Calculated properties

Task: estimate the WC result for ScPdAs in F4̄3m.
Answer: formation energy -1.07 eV per atom

Task: estimate the HSE06 result for Na₃Ag₂AuF₆ in C2/m.
Answer: formation energy -1.91 eV per atom

Task: estimate the BEEF-vdW result for Ga₂AlP₂Sb in Imm2.
Answer: formation energy -0.33 eV per atom

Task: estimate the PBEsol result for Ca₄NBiTe in Cmcm.
Answer: formation energy -1.24 eV per atom

Q: What does rMS-RPBEl give for TaRhIrAl in Pmmm?
A: The formation energy is -0.64 eV per atom.

Q: What does LDA give for Hg2CuTi-type Ti₂CoSi?
A: The formation energy is -0.41 eV per atom.

Task: estimate the rVV10 result for SrTiPt₂Al in I4̄m2 (remark: doubtful: it includes the strain energy of another functional's geometry).
Answer: formation energy -0.86 eV per atom

Task: estimate the vdW-DF2 result for AgYTe2 in R3m.
Answer: formation energy -0.80 eV per atom

Task: estimate the HSE06 result for Ga₅PSb₄ in R3m.
Answer: formation energy -0.25 eV per atom

Task: estimate the PET-OMat-S+D3(BJ) (machine-learned potential) result for CsBeP in P4/nmm.
Answer: formation energy -0.37 eV per atom

Q: What does SevenNet-0 (machine-learned potential) give for MgSn₅ in P6̄2m?
A: The formation energy is -0.01 eV per atom.

Task: estimate the LDA result for Zr2VCN2 in Cm (remark: doubtful: it includes the strain energy of another functional's geometry).
Answer: formation energy -1.12 eV per atom